Computed values

1. C4Ge2PbSn5 in P1: DFT (PBEsol) formation enthalpy 0.75 eV per atom